With DFT (PBEsol), we obtain for a monoclinic N3Na(100) slab (11.8 Å slab) a specific surface energy of 0.15 J/m^2.
Calculations on a hexagonal C2GaV(11-20) slab (P63mc) (4.9 Å slab) with PET-OMAD-S (machine-learned potential) yield a specific surface energy of 2.02 J/m^2.
Calculations on an orthorhombic CoMoTi(010) slab (Ima2) (5.8 Å slab) with DFT (PBEsol) yield a specific surface energy of 2.95 J/m^2.
With r2SCAN meta-GGA, we obtain for a hexagonal LiZn3(0001) slab (P63/mmc) (8.6 Å slab) a specific surface energy of 0.88 J/m^2.
Calculations on an orthorhombic Ge2HfSi2Ti(110) slab (F222) (4.3 Å slab) with PET-OMat-S (machine-learned potential) yield a specific surface energy of 1.15 J/m^2.
With r2SCAN meta-GGA, we obtain for a cubic PtS2(001) slab (Pa-3) (8.7 Å slab) (remark: doubtful: the cells may differ in a second way, such as a distortion that only some of them made, so their differences needn't come from the stated change) a specific surface energy of -0.35 J/m^2.
With DFT (PBEsol), we obtain for the (10-10) surface of Al2Cu (P-3m1) (9.8 Å film) a specific surface energy of 1.22 J/m^2.
Calculations on a L10 FeNi(110) slab (8.7 Å slab) with DFT (PBEsol) yield a specific surface energy of 2.76 J/m^2.
Calculations on a monoclinic CCl2N2Sr2(010) slab (C2/m) (4.2 Å slab) with r2SCAN+D4 (remark: doubtful: it includes the strain energy of another functional's geometry) yield a specific surface energy of 0.49 J/m^2.
Calculations on an orthorhombic Fe5Ni(010) slab (Cmmm) (3.9 Å slab) with DFT (PBEsol) yield a specific surface energy of 2.71 J/m^2.
Calculations on a WZ AsGa(11-20) slab (4.0 Å slab) with PBE+D4 (remark: doubtful: it includes the strain energy of another functional's geometry) yield a specific surface energy of 0.69 J/m^2. In the lab, AsGa (F-43m) shows a surface energy of 0.76 J/m² ((110) face, fracture surface energy).
Calculations on a FeB-type SiTi(001) slab (Pnma) (5.0 Å slab) with BLYP (remark: doubtful: it includes the strain energy of another functional's geometry) yield a specific surface energy of 1.87 J/m^2.